Relaxed structures from a DFT study of the reaction Ta(CH3)3Cl2* → Ta(CH3)3Cl* + Cl* on Si-terminated TaSi2(10-12) precovered with 3.9 N(CH3)2 per nm²

They can include metastable forms and reference structures, such as a clean host or a free molecule. Learned potentials proposed many of the starting structures, and made any amorphous part.

A slab (C12H36N6Si60Ta27), relaxed in rev-vdW-DF2 with the first 45 atoms held:
141
Lattice="14.3049 0 0 -4.6427 10.6756 0 0 0 30" pbc="T T F"
Si 10.787 1.638 6
Si 6.519 2.264 6.038
Si -0.298 5.197 6
Si 9.74 5.822 6.038
Si 2.923 8.755 6
Si -1.344 9.381 6.038
Si 13.721 0.529 6.488
Si 2.636 4.087 6.488
Si 5.857 7.646 6.488
Ta 8.317 0.564 6.88
Si 4.068 1.101 6.86
Ta 11.538 4.123 6.88
Si 7.289 4.66 6.86
Ta 0.454 7.681 6.88
Si 10.509 8.218 6.86
Ta 0.257 3.004 7.31
Ta 3.478 6.563 7.31
Ta 6.698 10.121 7.31
Ta 1.67 0.107 7.74
Ta 4.891 3.665 7.74
Ta 8.112 7.224 7.74
Si 9.069 3.049 7.759
Si -2.015 6.607 7.759
Si 1.205 10.166 7.759
Si 12.182 1.921 8.132
Si 1.098 5.48 8.132
Si 4.319 9.038 8.132
Si 6.761 2.045 8.581
Si 2.493 2.671 8.62
Si 9.981 5.604 8.581
Si 5.714 6.229 8.62
Si -1.103 9.162 8.581
Si 8.935 9.788 8.62
Si 9.695 0.936 9.069
Si -1.389 4.494 9.069
Si 1.831 8.053 9.069
Si 0.042 1.508 9.442
Si 3.263 5.067 9.442
Si 6.483 8.625 9.442
Ta 4.291 0.971 9.461
Ta 7.512 4.53 9.461
Ta 10.733 8.088 9.461
Ta 10.536 3.411 9.891
Ta -0.548 6.97 9.891
Ta 2.672 10.528 9.891
Ta 11.949 0.525 10.296
Si 5.038 3.441 10.287
Ta 0.862 4.083 10.288
Si 8.273 7.018 10.3
Ta 4.082 7.636 10.287
Si -2.816 10.555 10.298
Si 8.188 2.31 10.7
Si 11.401 5.864 10.716
Si 0.31 9.425 10.72
Si 4.903 10.18 11.128
Si 2.68 2.469 11.229
Si 12.764 3.072 11.189
Si 1.697 6.636 11.186
Si 9.139 9.595 11.211
Si 5.891 6.066 11.302
Si 5.653 1.355 11.719
Si 8.924 4.906 11.733
Si -2.182 8.477 11.739
Ta 0.29 1.41 12.008
Ta 3.516 4.963 11.999
Ta 6.748 8.554 11.965
Si 10.368 1.905 12.193
Si -0.737 5.471 12.198
Si 2.494 9.03 12.195
Ta 6.51 3.805 12.325
Ta 3.291 0.256 12.369
Ta 9.75 7.376 12.356
Si 12.218 0.4 12.92
Ta 7.897 0.864 12.855
Si 1.101 3.924 12.871
Ta 11.172 4.374 12.898
Si 4.309 7.449 12.924
Ta 0.082 7.941 12.882
Si 4.114 2.695 13.169
Si -3.787 9.788 13.175
Si 7.355 6.337 13.284
Si 5.132 9.903 13.512
Si 8.729 3.237 13.551
Si -2.336 6.793 13.578
Si 0.892 10.318 13.591
Si 1.871 6.165 13.83
Si -1.129 2.876 13.864
N 6.676 0.434 14.83
N 9.894 3.795 14.865
N -1.242 7.559 14.851
H 0.891 1.163 15.037
N 6.966 6.44 14.991
H -2.001 9.547 14.981
H 10.544 1.764 15.065
H 5.704 2.311 15.055
H 6.131 4.52 15.148
H 2.331 3.596 15.214
H 9.322 5.807 15.243
H 7.836 8.345 15.217
H 2.927 9.217 15.178
H -0.498 5.62 15.307
N -0.614 2.561 15.521
N 2.273 5.688 15.487
C -1.677 8.729 15.635
C 6.184 1.542 15.67
C 10.197 2.596 15.69
C 6.124 5.487 15.677
H 5.072 5.832 15.716
C 7.159 7.661 15.75
C 2.632 10.111 15.739
C 9.594 4.903 15.792
C -0.828 6.529 15.823
C 0.298 1.496 15.9
H 6.198 8.196 15.919
C 2.571 4.356 15.971
H 7.033 2.001 16.205
H 9.291 2.275 16.238
H 3.638 4.231 16.247
H 2.036 7.649 16.181
H -0.825 9.09 16.238
H 3.53 10.537 16.219
H -0.242 0.613 16.301
H -2.51 8.46 16.313
H 5.45 1.172 16.411
H 10.966 2.839 16.428
H -1.774 4.089 16.372
H 10.492 5.113 16.398
H -0.004 6.912 16.439
H 8.769 4.631 16.478
H -1.675 6.283 16.491
C 2.46 6.695 16.512
H 1.905 9.829 16.525
H 0.999 1.848 16.68
C -1.052 3.321 16.672
H 6.473 5.325 16.717
H 7.594 7.43 16.743
H 3.53 6.861 16.755
H 1.97 4.139 16.876
H -0.196 3.83 17.159
H 12.785 2.672 17.439
H 1.955 6.397 17.453
